Relaxed structures from a DFT study of Ti on In's site at the P core of the 30° Shockley partial in InP (F-43m)

They can include metastable forms and reference structures, such as a clean host or a free molecule. Learned potentials proposed many of the starting structures, and made any amorphous part.

The defect in the dipole's cell (In287P288Ti, net moment 1 μB), relaxed in r2SCAN:
576
Lattice="22.3452 -20.4671 0.9988 21.172 20.4671 -0.9253 0 0 16.707" pbc="T T T"
P 13.007 9.79 -0.407
In 27.548 7.218 -0.256
P 27.513 9.776 -0.256
In 15.436 10.631 -0.276
In 29.907 10.645 -0.339
P 17.891 6.382 -0.229
P 25.141 6.373 -0.196
In 20.311 7.224 -0.192
P 20.284 9.78 -0.207
In 22.698 10.628 -0.202
P 15.469 13.192 -0.249
P 22.703 13.185 -0.161
In 17.893 14.042 -0.171
In 25.109 14.037 -0.196
In 25.216 3.817 -0.136
P 17.969 16.599 -0.076
P 25.14 16.593 -0.111
In 20.392 17.469 -0.054
In 15.82 0.421 0.044
In 22.937 0.413 0.022
P 18.294 -3.835 0.21
In 27.997 -2.98 0.233
In 13.53 -3.004 0.321
P 13.455 -0.433 0.267
P 30.53 -7.227 0.391
P 32.977 -3.741 0.368
In 11.173 -6.558 0.494
In 32.95 -6.32 0.482
P 11.217 -4.039 0.505
P 8.736 -7.28 0.623
In 6.358 -3.004 0.738
In 35.418 -2.927 0.849
P 6.427 -0.442 0.873
In 4.086 0.467 1
P 42.968 -0.44 1.102
In 40.572 0.424 1.168
P 4.41 3.004 1.246
P 35.622 -0.395 1.28
In 6.859 3.831 1.305
P 6.922 6.388 1.42
In 35.926 3.886 1.519
P 10.116 -0.559 1.62
P 35.968 6.438 1.559
In 9.357 7.207 1.616
P 11.847 2.878 1.679
P 33.521 3.127 1.689
In 31.145 7.286 1.703
P 31.129 9.833 1.732
In 11.796 10.673 1.663
In 14.283 3.794 1.837
P 14.231 6.357 1.76
P 28.761 6.386 1.827
In 16.659 7.213 1.849
P 16.649 9.774 1.822
In 26.316 10.634 1.839
In 28.825 3.825 1.887
P 21.524 6.377 1.902
In 23.936 7.225 1.892
P 23.908 9.783 1.883
In 19.07 10.626 1.88
P 19.092 13.186 1.92
P 26.318 13.194 1.877
In 21.507 14.042 1.936
P 31.264 -0.454 1.978
P 19.18 2.974 1.951
P 26.425 2.969 1.956
In 21.593 3.821 1.967
P 21.571 16.601 2.03
In 23.982 17.467 2.002
P 24.173 -0.442 2.108
In 19.343 0.425 2.132
In 26.574 0.414 2.07
P 16.946 -0.432 2.183
Ti 12.231 0.492 2.168
P 19.531 -17.483 2.299
In 21.938 -16.62 2.251
P 22.006 -14.062 2.337
In 24.421 -13.211 2.341
In 21.995 -6.393 2.34
P 21.928 -3.838 2.264
In 17.099 -2.984 2.302
In 24.341 -2.993 2.27
In 33.509 0.66 2.331
In 17.199 -13.193 2.399
P 24.445 -10.652 2.372
P 17.201 -10.638 2.429
In 19.609 -9.794 2.378
In 26.865 -9.807 2.416
P 19.583 -7.239 2.361
P 26.856 -7.248 2.385
P 14.704 -3.846 2.42
P 29.232 -3.839 2.355
In 31.653 -2.951 2.392
In 14.751 -6.401 2.454
In 29.278 -6.395 2.459
In 9.995 -3.05 2.494
P 31.727 -10.685 2.561
In 12.374 -9.818 2.569
P 12.356 -7.267 2.614
P 34.164 -7.219 2.599
In 7.546 -6.415 2.719
In 36.599 -6.399 2.827
P 7.589 -3.855 2.778
In 7.88 0.413 2.796
P 36.661 -3.84 2.919
In 39.108 -3.009 3.018
P 2.986 -0.44 3.101
P 39.373 -0.46 3.238
In 0.595 0.435 3.161
In 36.982 0.373 3.35
P 8.131 2.921 3.376
P 37.099 2.958 3.572
In 10.585 3.711 3.738
P 10.587 6.297 3.721
In 34.773 7.268 3.665
In 32.378 3.986 3.805
P 32.343 6.515 3.795
In 13.002 7.207 3.832
P 13.006 9.781 3.769
In 29.924 10.66 3.831
P 17.883 6.368 3.949
In 27.555 7.237 3.916
P 27.524 9.794 3.918
In 15.431 10.634 3.9
P 15.456 13.197 3.928
P 15.515 2.955 3.965
P 30.034 2.967 3.963
In 17.943 3.809 4.022
In 25.215 3.822 4.036
P 25.15 6.379 3.977
In 20.303 7.219 3.984
P 20.285 9.777 3.969
In 22.7 10.632 3.974
P 22.718 13.192 4.013
In 17.882 14.04 4.01
In 25.128 14.053 3.979
In 30.121 0.387 4.105
P 22.812 2.97 4.062
P 17.947 16.598 4.113
P 25.199 16.615 4.061
In 20.368 17.464 4.126
P 27.73 -0.452 4.196
P 20.579 -0.439 4.206
In 15.626 0.402 4.221
In 22.973 0.418 4.188
P 23.134 -17.474 4.338
In 25.553 -16.612 4.342
In 20.719 -2.991 4.347
P 13.168 -0.446 4.306
In 18.318 -16.629 4.397
P 25.629 -14.055 4.434
In 20.796 -13.21 4.431
P 23.207 -7.243 4.437
P 18.317 -3.842 4.383
P 25.563 -3.847 4.378
In 27.983 -2.994 4.418
P 18.388 -14.065 4.475
In 28.053 -13.209 4.5
P 20.812 -10.65 4.465
P 28.091 -10.647 4.516
In 16 -9.8 4.529
In 23.226 -9.801 4.457
P 15.974 -7.248 4.523
In 18.377 -6.396 4.453
In 25.627 -6.402 4.462
P 32.991 -3.73 4.542
In 13.484 -2.984 4.496
P 13.601 -10.655 4.624
In 30.519 -9.796 4.629
P 30.534 -7.223 4.567
In 11.115 -6.357 4.675
In 32.954 -6.313 4.658
P 11.065 -3.765 4.7
P 8.734 -7.252 4.798
In 6.442 -2.991 4.908
In 35.458 -2.97 5.02
P 6.756 -0.434 4.99
In 4.306 0.428 5.134
In 33.594 0.652 5.131
P 42.888 -0.443 5.29
In 40.497 0.428 5.371
P 4.448 2.982 5.413
P 35.842 -0.472 5.483
In 6.886 3.813 5.465
P 6.934 6.376 5.582
In 35.952 3.894 5.677
P 35.976 6.443 5.742
In 9.366 7.198 5.782
In 11.796 10.672 5.836
P 11.84 2.878 5.922
P 33.564 3.104 5.862
P 14.23 6.356 5.943
In 31.137 7.297 5.901
P 31.126 9.841 5.912
In 14.271 3.792 6.028
In 28.813 3.83 6.029
P 28.755 6.39 5.999
In 16.657 7.215 6.025
P 16.649 9.776 5.995
In 26.309 10.62 6.016
P 19.184 2.973 6.123
P 26.415 2.969 6.129
In 21.597 3.818 6.141
P 21.524 6.374 6.077
In 23.936 7.219 6.065
P 23.901 9.775 6.059
In 19.072 10.625 6.054
P 19.097 13.184 6.091
P 26.299 13.174 6.059
In 21.511 14.044 6.106
P 31.469 -0.382 6.18
P 21.578 16.603 6.193
In 23.988 17.478 6.157
P 16.953 -0.439 6.27
P 24.145 -0.446 6.301
In 19.351 0.422 6.261
In 26.536 0.415 6.271
In 21.923 -16.616 6.43
P 19.514 -17.48 6.476
P 22 -14.058 6.514
In 24.414 -13.2 6.519
P 24.445 -10.642 6.549
P 19.58 -7.237 6.546
In 21.992 -6.394 6.522
P 14.715 -3.862 6.549
P 21.923 -3.839 6.45
P 29.259 -3.816 6.529
In 17.103 -2.989 6.459
In 24.336 -2.996 6.452
In 12.122 0.389 6.549
In 17.206 -13.189 6.577
P 17.202 -10.635 6.615
In 19.61 -9.793 6.559
In 26.868 -9.797 6.596
P 26.866 -7.236 6.561
In 14.758 -6.416 6.611
In 29.29 -6.378 6.635
In 31.682 -2.907 6.568
P 31.731 -10.693 6.731
In 12.374 -9.825 6.705
P 12.359 -7.276 6.702
P 34.162 -7.221 6.774
In 7.527 -6.45 6.908
In 9.927 -3.101 6.923
In 36.596 -6.403 7.016
P 7.529 -3.904 7
P 36.648 -3.846 7.126
In 39.087 -2.994 7.207
P 3.014 -0.426 7.187
In 7.691 0.443 7.229
In 0.615 0.435 7.277
P 39.314 -0.442 7.461
In 36.921 0.453 7.605
P 8.093 2.964 7.581
P 9.942 -0.628 7.743
P 37.099 3.008 7.762
In 34.76 7.28 7.842
In 10.563 3.74 7.94
P 10.577 6.319 7.904
P 13.007 9.789 7.946
In 32.364 3.902 7.953
P 32.351 6.457 7.961
In 12.998 7.217 8.008
In 29.907 10.641 8.014
P 15.553 2.974 8.139
P 29.997 3 8.128
P 17.894 6.387 8.125
In 27.547 7.216 8.097
P 20.285 9.781 8.146
P 27.512 9.773 8.097
In 15.436 10.631 8.077
P 15.468 13.192 8.104
In 30.176 0.452 8.21
P 22.808 2.966 8.242
In 17.966 3.835 8.195
In 25.215 3.816 8.216
P 25.14 6.372 8.157
In 20.313 7.226 8.16
In 22.698 10.628 8.151
P 22.7 13.184 8.192
In 17.893 14.042 8.181
In 25.106 14.035 8.157
P 25.132 16.591 8.241
P 27.782 -0.435 8.343
P 17.968 16.6 8.276
In 20.391 17.469 8.298
P 20.526 -0.433 8.389
In 15.86 0.44 8.385
In 22.933 0.412 8.374
P 23.14 -17.475 8.502
In 25.562 -16.615 8.5
In 20.701 -2.985 8.525
P 13.523 -0.481 8.499
In 18.33 -16.618 8.583
P 25.633 -14.058 8.599
In 20.798 -13.205 8.611
P 20.817 -10.647 8.643
In 23.23 -9.797 8.637
P 23.214 -7.24 8.614
In 18.362 -6.39 8.632
In 25.633 -6.394 8.637
P 18.294 -3.833 8.565
P 25.575 -3.838 8.552
In 27.996 -2.979 8.587
P 18.392 -14.057 8.656
In 28.061 -13.222 8.665
P 28.093 -10.657 8.689
In 15.984 -9.795 8.709
P 15.954 -7.237 8.709
P 30.531 -7.23 8.742
P 32.977 -3.742 8.721
In 13.55 -3.037 8.657
P 13.573 -10.629 8.802
In 30.519 -9.804 8.8
In 11.177 -6.569 8.842
In 32.95 -6.321 8.835
P 11.228 -4.054 8.853
P 8.737 -7.284 8.976
In 6.348 -3.006 9.093
In 35.418 -2.927 9.202
P 6.399 -0.442 9.224
In 4.065 0.469 9.347
P 42.967 -0.44 9.453
In 40.571 0.424 9.521
P 35.622 -0.395 9.634
P 4.409 3.004 9.6
In 6.86 3.834 9.659
P 6.922 6.39 9.773
In 35.926 3.886 9.873
P 35.968 6.439 9.914
P 9.981 -0.638 9.987
P 33.521 3.128 10.043
In 9.36 7.207 9.965
In 11.796 10.674 10.015
P 11.894 2.922 10.072
P 14.245 6.384 10.115
In 31.144 7.285 10.056
P 31.129 9.832 10.085
In 14.304 3.827 10.195
In 28.824 3.824 10.241
P 28.76 6.385 10.18
In 16.67 7.229 10.203
In 23.936 7.222 10.246
P 16.655 9.786 10.176
P 23.903 9.778 10.236
In 19.075 10.633 10.234
In 26.311 10.625 10.193
P 26.306 13.182 10.23
P 31.264 -0.453 10.331
P 19.181 2.975 10.305
P 26.424 2.968 10.309
In 21.595 3.821 10.32
P 21.523 6.376 10.256
P 19.093 13.191 10.273
In 21.508 14.044 10.29
In 26.571 0.414 10.423
P 21.568 16.602 10.383
In 23.978 17.469 10.355
P 16.944 -0.426 10.539
P 24.168 -0.442 10.462
In 12.246 0.412 10.507
In 19.344 0.426 10.487
In 21.937 -16.619 10.604
P 21.926 -3.837 10.619
In 24.34 -2.993 10.624
P 19.531 -17.483 10.652
P 22.006 -14.061 10.69
In 24.421 -13.21 10.694
P 24.445 -10.651 10.725
In 19.608 -9.793 10.732
P 19.581 -7.237 10.716
P 26.856 -7.247 10.737
In 21.993 -6.392 10.695
P 29.233 -3.838 10.708
In 17.1 -2.98 10.657
In 31.653 -2.951 10.745
In 33.51 0.66 10.685
In 17.198 -13.191 10.754
P 17.199 -10.635 10.786
In 26.866 -9.806 10.768
In 14.75 -6.401 10.809
In 29.279 -6.395 10.81
P 14.706 -3.843 10.776
In 9.965 -3.103 10.834
P 31.729 -10.685 10.912
In 12.374 -9.821 10.923
P 12.357 -7.27 10.967
P 34.165 -7.218 10.952
In 7.533 -6.436 11.072
P 7.561 -3.884 11.131
In 36.6 -6.398 11.18
In 7.829 0.43 11.155
P 36.661 -3.839 11.273
In 39.109 -3.008 11.372
P 2.978 -0.439 11.455
In 0.589 0.435 11.515
P 39.375 -0.459 11.592
In 36.983 0.374 11.704
P 8.136 2.931 11.731
P 37.099 2.959 11.925
In 34.772 7.27 12.02
In 10.592 3.728 12.097
P 10.585 6.312 12.077
P 32.343 6.515 12.149
P 13.007 9.788 12.124
In 32.378 3.986 12.159
In 13.002 7.216 12.185
In 29.925 10.656 12.186
P 15.526 2.972 12.321
P 30.034 2.967 12.316
P 17.888 6.375 12.303
P 25.149 6.378 12.332
In 20.308 7.222 12.339
In 27.555 7.235 12.27
P 20.287 9.78 12.323
P 27.523 9.791 12.272
In 15.433 10.638 12.255
In 22.701 10.632 12.328
P 15.457 13.201 12.282
In 25.125 14.051 12.333
P 22.811 2.969 12.416
In 17.953 3.818 12.379
In 25.215 3.821 12.39
P 22.716 13.192 12.367
In 17.883 14.042 12.364
P 25.193 16.613 12.414
P 27.73 -0.452 12.549
In 22.969 0.417 12.543
In 30.121 0.387 12.458
P 17.948 16.6 12.467
In 20.369 17.465 12.481
P 20.573 -0.437 12.565
In 15.662 0.428 12.592
P 23.132 -17.474 12.69
In 25.551 -16.611 12.694
P 18.314 -3.839 12.74
P 25.563 -3.847 12.731
In 20.716 -2.989 12.703
P 13.223 -0.425 12.745
In 18.318 -16.629 12.75
P 18.388 -14.065 12.828
P 25.628 -14.054 12.787
In 20.796 -13.21 12.784
P 20.812 -10.649 12.818
In 23.227 -9.801 12.81
P 23.207 -7.243 12.79
In 18.375 -6.393 12.807
In 25.627 -6.402 12.815
In 13.475 -2.977 12.845
In 27.983 -2.995 12.771
In 28.052 -13.206 12.851
P 28.091 -10.644 12.868
In 15.998 -9.793 12.886
P 15.969 -7.238 12.885
P 30.534 -7.22 12.919
P 32.992 -3.728 12.895
P 13.6 -10.652 12.981
In 30.518 -9.791 12.978
In 11.115 -6.36 13.028
In 32.955 -6.311 13.011
P 11.06 -3.769 13.044
P 8.733 -7.257 13.151
In 6.435 -2.998 13.26
P 6.741 -0.438 13.347
In 35.459 -2.969 13.373
In 4.297 0.428 13.49
In 33.595 0.653 13.485
P 42.89 -0.443 13.648
In 40.498 0.427 13.727
P 35.842 -0.471 13.837
P 4.445 2.983 13.765
In 6.881 3.821 13.813
P 6.931 6.383 13.934
In 35.952 3.894 14.031
P 35.977 6.444 14.096
In 9.359 7.218 14.127
P 33.565 3.104 14.216
In 11.797 10.676 14.191
P 11.842 2.89 14.279
P 14.23 6.361 14.295
In 31.138 7.299 14.256
P 16.65 9.778 14.35
P 31.127 9.843 14.268
In 14.273 3.797 14.384
In 28.813 3.831 14.383
P 21.524 6.374 14.432
P 28.756 6.391 14.354
In 16.658 7.217 14.378
In 23.936 7.219 14.42
P 23.901 9.775 14.413
In 19.073 10.627 14.408
In 26.309 10.619 14.37
P 19.098 13.186 14.445
P 26.299 13.174 14.413
P 31.469 -0.382 14.533
P 19.185 2.973 14.481
P 26.416 2.969 14.483
In 21.598 3.819 14.497
In 21.512 14.044 14.461
P 21.58 16.603 14.548
In 23.991 17.478 14.514
P 16.952 -0.437 14.646
In 19.35 0.423 14.628
In 26.537 0.415 14.624
P 24.146 -0.446 14.654
P 19.514 -17.481 14.83
In 21.923 -16.616 14.784
P 21.924 -3.84 14.804
In 17.097 -2.988 14.816
In 24.337 -2.996 14.805
P 22.001 -14.058 14.867
In 17.206 -13.188 14.93
In 24.414 -13.2 14.873
P 24.446 -10.642 14.902
In 19.611 -9.793 14.912
In 26.869 -9.797 14.949
P 19.581 -7.237 14.899
P 26.866 -7.236 14.914
In 21.993 -6.395 14.875
P 14.698 -3.836 14.916
P 29.26 -3.815 14.882
In 31.683 -2.906 14.921
In 12.099 0.408 14.947
P 17.202 -10.634 14.968
In 14.752 -6.396 14.973
In 29.291 -6.378 14.988
P 31.728 -10.677 15.084
In 12.373 -9.819 15.061
P 12.356 -7.268 15.061
P 34.163 -7.217 15.129
In 7.527 -6.452 15.259
P 7.529 -3.906 15.349
In 9.927 -3.101 15.268
In 36.597 -6.401 15.371
P 36.649 -3.844 15.481
P 3.021 -0.427 15.55
In 39.088 -2.994 15.561
In 0.621 0.435 15.636
In 7.699 0.449 15.574
P 39.314 -0.442 15.816
P 8.089 2.972 15.929
In 36.921 0.453 15.959
P 9.945 -0.627 16.071
P 37.1 3.008 16.115
P 10.569 6.346 16.249
In 34.76 7.281 16.195
In 10.548 3.779 16.269
In 32.364 3.903 16.307
P 32.351 6.457 16.315
In 12.997 7.218 16.36
P 15.548 2.963 16.491
P 29.998 3.001 16.481
In 30.177 0.453 16.563
P 22.809 2.966 16.597
In 17.959 3.83 16.551
P 20.532 -0.434 16.747
P 27.783 -0.435 16.696
P 23.14 -17.475 16.856
In 18.33 -16.619 16.937
In 25.561 -16.615 16.853
P 25.576 -3.838 16.905
In 20.7 -2.986 16.879
P 18.393 -14.058 17.008
P 25.632 -14.058 16.953
In 20.799 -13.206 16.965
In 28.06 -13.221 17.02
P 28.092 -10.656 17.044
P 20.819 -10.647 16.995
In 23.232 -9.798 16.99
P 23.215 -7.241 16.966
In 18.363 -6.391 16.985
In 25.634 -6.395 16.991
In 15.983 -9.793 17.061
P 15.953 -7.235 17.059
P 13.573 -10.628 17.156
In 30.517 -9.8 17.157
